With PET-OMat-S (machine-learned potential), we obtain for CaAgIn5 [P4/mmm, no. 123] a formation energy of -0.21 eV per atom.

Calculations on Ga3AlP3N [Pm] with TM (remark: doubtful: the cell isn't fully relaxed) yield a formation energy of -0.39 eV per atom.

Calculations on Cs2Cd2SSe2 [C2/m, no. 12] with PET-OMAD-S (machine-learned potential) yield a formation energy of -0.90 eV per atom.

Calculations on LaCaSi4 [P6/mmm] with LDA yield a formation energy of -0.55 eV per atom.

Calculations on Rh2CuAl [P4mm, no. 99] with HSE yield a formation energy of -0.41 eV per atom.

Calculations on Mo2Co3Ni [P-6m2, no. 187] with r²SCAN yield a formation energy of 0.27 eV per atom.

With LDA, we obtain for Ra2Zn4AsP3 [Amm2] a formation energy of -0.64 eV per atom.

Calculations on Ti2Ru [P-3m1] with HSE yield a formation energy of -0.65 eV per atom.

With LDA, we obtain for AuCdCuZn [F-43m] a formation energy of -0.09 eV per atom.

Calculations on ordered Ga0.4Al0.6P [Imm2, no. 44] with r2SCAN+rVV10 (remark: doubtful: it includes the strain energy of another functional's geometry) yield a formation energy of -0.64 eV per atom.

Calculations on Fr2AgGaF6 [Fm-3m, no. 225] with HSE yield a formation energy of -2.52 eV per atom.

With rVV10, we obtain for HfZrTiS6 [P3m1, no. 156] a formation energy of -1.59 eV per atom.